We ran HSE on CsTaW3Te2S6 (space group P63/mmc) and found that its calculated electronic band gap is 1.6 eV.
When CoNiGa3 (space group P3m1) is calculated with r²SCAN, the modulus of rigidity (G) is 77 GPa and the tensile modulus is 197 GPa.
When Li₂Ga₂SiTe₂S₄ (space group I-42d) is calculated with r²SCAN, the theoretical density is 3.53 g/cm^3, the energy above the lowest-energy combination of other phases is 26 meV per atom and the E_coh is 3.60 eV atom⁻¹.
When Ca₂AlTaO₆ (space group R-3) is calculated with r²SCAN, the cell volume per atom is 11 Å³ per atom.
When a (0001)-oriented 1T-VS₂ surface is calculated with r2SCAN+D4, the electron work function is 5.7 eV.
When CuGaTeS (space group Cc) is calculated with r2SCAN+rVV10, the ionisation energy of a hydrogen-like donor is 11.7 meV, the donor Bohr radius is 50.7 Å and the static permittivity εs in the screened Coulomb potential of a point charge is 12.1.
When the (21-31) surface of K4H(OH)3 (space group R3m) is calculated with r²SCAN, the surface formation energy is 0.2 J/m².
When RbY₄Ge₅ (space group Cmcm) is calculated with GGA-PBEsol, the theoretical density is 5.10 g/cm^3, the energy above the lowest-energy combination of other phases is 41 meV per atom and the N(EF) is 0.55 per eV per atom.
We ran HSE on Zn2Sn2As3N (space group C2) and found that its enthalpy of formation is -0.1 eV atom⁻¹.
When In2SeS2 (space group Cc) is calculated with r2SCAN+rVV10, the theoretical density is 4.69 g/cm^3 and the E_coh is 3.54 eV atom⁻¹.
We ran HSE on Cd2O(O2) (space group P21/c) and found that its calculated direct gap Eg^dir is 2.03 eV.
We ran r²SCAN on the Vac_Sc× defect in ScSbS₃ (space group Pnma) (Sc-rich) and found that its defect formation enthalpy ΔHf is 7.7 eV.